Simulation summary

TlTbSe2 [R-3m] | rev-vdW-DF2 | volume: 28.9 Å^3/atom
DyRhZn [Pnma] | r²SCAN | crystallographic density D_x: 9.89 g cm⁻³ | energy relative to the most stable decomposition products: -23 meV/atom | total DOS at the Fermi energy: 0.44 per eV per atom
CaMg4Sn2 [R-3m] | r²SCAN | formation energy per atom: -0.29 eV/atom
ordered Cd₀.₇₅Zn₀.₂₅Se [P4̄3m] | r²SCAN | high-frequency dielectric constant ε_∞ (r2SCAN): 6.55
MgCN₃H₃ [P6₃/m] | HSE06 | computed band gap: 5.24 eV
La12Ni6Ag [Im-3] | r²SCAN | incompressibility: 38 GPa
TiGeO₄ [P4̄2₁m] | DD-r2SCANH with spin-orbit coupling | DD-r²SCANH E_g(min. direct) − E_g(fundamental): 0.00 eV
ordered In₀.₅Al₀.₅N [Pmc2₁], point defect Co_{In} | r2SCAN, against HSE06's band edges | donor ionisation energy (E_C − E_D): 1.85 eV | acceptor ionization energy: 1.89 eV | depth of the defect's deepest level from the nearer band edge: 0.65 eV
V2InN [P63/mmc], (10-13) surface | r²SCAN | E_surf: 1.66 J m-2
Ba₄HfTi₃O₁₂ [I4mm], (310) slab | HSE06, as a correction to r2SCAN+rVV10 (remark: from the mean of two faces 0.7 eV apart; a learned potential puts a cut that couldn't be used 0.15 J/m² lower; the crystal distorts in a learned potential) | IP (HSE06): 6.25 eV | hybrid-functional (HSE06) electron affinity at the most stable facet: 2.64 eV
CuSn12Si16As3 [P1] | HSE06 | computed direct gap E_g^dir: 0.32 eV | computed band gap with SOC: 0.15 eV
La₃Nb₈O₂₄ [C2/m] | r²SCAN | shear modulus: 78 GPa | Young's modulus of elasticity: 206 GPa
ZrNiGe₂ [Pbam], (010) slab, nonmagnetic calculation | r²SCAN | workfunction: 4.24 eV
La₃Tl [Pm3̄m], (111) slab | r²SCAN | molecular NH₃ adsorption energy (DFT, r2SCAN): -0.74 eV
Cd4Se3S [Pmn21], Bi on Se's site | r2SCAN+rVV10, against HSE06's band edges | donor ionisation energy (E_C − E_D): 1.09 eV | acceptor ionization energy: 1.16 eV | depth of the defect's deepest level from the nearer band edge: 0.64 eV | defect PL peak position: 0.85 eV | defect capture barrier E_b (classical): 0.61 eV
Zn₂HfO₄ [C2/m] | r²SCAN | formation energy per atom: -2.50 eV/atom
Zr₆O [P222₁] | r²SCAN | incompressibility: 115 GPa
La₂Mn₂Ge₂N [C2/m] | r²SCAN | lowest E_f (antisite pair): 2.90 eV
GaTi₄N₃ [P6₃/mmc] | PBEsol | crystallographic density D_x: 5.75 g cm⁻³ | energy relative to the most stable decomposition products: -21 meV/atom | total DOS at the Fermi energy: 0.17 per eV per atom
CaAg₆Si₂ [P4/mmm] | r²SCAN | volume: 18.3 Å^3/atom
Ni₁₅PdAl₄ [P4/mmm] | r²SCAN | total magnetic moment per atom: 0.31 μB/atom
GeSiTe₃ [P2₁/c], neutral point defect Va_{Te}, tellurium chemical potential at its upper limit | r²SCAN | energy of formation: 0.82 eV
CaAu₄Sn₁₂ [Im3̄] | r²SCAN | crystallographic density D_x: 8.39 g cm⁻³ | energy relative to the most stable decomposition products: 41 meV/atom | crystal binding energy relative to isolated atoms: 3.38 eV/atom | total DOS at the Fermi energy: 0.38 per eV per atom
Cd₂BeTe₃ [Cmc2₁], (110) slab | r2SCAN+rVV10 | E_vac − E_VBM: 5.70 eV